{"compound": "AlW2Mo3", "space_group": "Pm", "method": "revTPSS", "remark": "doubtful: it includes the strain energy of another functional's geometry", "energy of mixing from WMo and AlMo in the P2/m structure [meV/atom]": -2.889}